DFT results

Within PET-MAD-S 1.6 (machine-learned potential), GaLuO₃ in No. 194 ((112̄0)-plane biaxial strain: -1.6%) is found to have an elastic strain energy of 5.364 meV/atom and an average of the two in-plane principal stresses (tension taken as positive) of -4.489 GPa. CuCoSi₂ in No. 31 was studied in DFT-PBE, where its near-Fermi-level density of states (DOS, window half-width ≈ 0.2 eV) equals 0.383 states/eV per atom. Within rev-vdW-DF2, AlMgSi in No. 129 is found to have a formation enthalpy of -0.03 eV atom⁻¹. Within DFT-PBE, InP₃O₉ in No. 9 ((001)-plane biaxial strain: -0.5%) is found to have a calculated lowest direct band-gap energy E_dir of 4.433 eV. GaInSc₂O₆ in No. 146 was studied in MACE-MPA-0 (machine-learned potential), where its stiffness matrix element C44 equals 66.60 GPa, its VRH Poisson's ratio equals 0.309, its aggregate compressional wave velocity VP equals 7.006 km/s, its isotropic aggregate VS equals 3.684 km/s and its ΘD (elastic) equals 539.1 K. Within DFT-PBEsol, Ti3TaAl8 in Imm2 is found to have a longest center-to-vertex distance in the Ta coordination polyhedron of 3.018 Å. In the lab, CdTe (Fm-3m) shows a bulk modulus of 68.7 GPa (6-coordinate, high-pressure phase). B1 CdTe was studied in MACE-MPA-0 (machine-learned potential), where its incompressibility equals 44 GPa. WTi in No. 221 ((001)-plane biaxial strain: +1%) was studied in EAM (force field) (remark: without LO-TO splitting), where its ω_max(Γ) equals 249 cm^-1. Ni₁₀Sr₃O₁₇ in No. 12 was studied in PBE+U, where its largest atomic spin magnetic moment equals 2.020 Bohr magnetons. Al₆Mn in No. 63 was studied in rSCAN, where its near-Fermi-level density of states (DOS, window half-width ≈ 0.4 eV) equals 0.307 states/eV per atom. NbTiSr₂O₆ in No. 123 ((001)-plane biaxial strain: +3%) was studied in DFT (LDA), where its near-Fermi-level density of states (DOS, window half-width ≈ 0.2 eV) equals 0.226 states/eV per atom. In₂SbAs in No. 99 was studied in DFT (LDA) (remark: doubtful), where its near-Fermi-level density of states (DOS, window half-width ≈ 0.2 eV) equals 0.184 states/eV per atom. Zr₃HfN₄ in No. 221 was studied in DFT-PBEsol, where its minimum optical phonon frequency ω_min at the Γ point (imaginary modes negative) equals 166.6 cm^-1. Sn₃CdO₄ in No. 99 was studied in r2SCAN+rVV10 (remark: doubtful: the cell is unstable against strain in DFT), where its stiffness matrix element C11 equals 89.35 GPa, its stiffness matrix element C12 equals 85.75 GPa, its stiffness matrix element C13 equals 17.26 GPa, its stiffness matrix element C33 equals 34.20 GPa and its stiffness matrix element C44 equals -130.2 GPa. Within DFT-PBE, CrAgS₂ in No. 160 ((0001)-plane biaxial strain: -4.5%) is found to have a net magnetization of 0.75 μ_B/atom. MgGeZn₂O₄ in No. 8 was studied in MACE-MPA-0 (machine-learned potential), where its mean atomic volume equals 13.0 Å3/atom.